{"compound": "tetragonal MgO6RhSr2 (100)", "space_group": "No. 87", "system": "film thickness 11.0 Å", "method": "MACE-MPA-0 (machine-learned potential)", "remark": "not the ground state", "surface energy [J m⁻²]": 1.0}